DFT results

Within DFT (r2SCAN), IrMgLa4 in F-43m, no. 216 (remark: metallic, and in good metals electrons carry most of the heat) is found to have a bulk-to-shear modulus ratio of 2.58, a longitudinal speed of sound of 3.23 km/s, a transverse acoustic velocity of 1.63 km/s, an average acoustic velocity of 1.83 km/s, a Θ_D of 173 K and a minimum lattice thermal conductivity κ_min of 0.36 W/m-K.

Within r2SCAN+rVV10, C18H28Br2 in P-1, no. 2 is found to have a bulk-to-shear modulus ratio of 2.18, a longitudinal speed of sound of 3.56 km/s, a transverse acoustic velocity of 1.90 km/s, an average acoustic velocity of 2.12 km/s, a Θ_D of 307 K and a minimum lattice thermal conductivity κ_min of 0.97 W/m-K.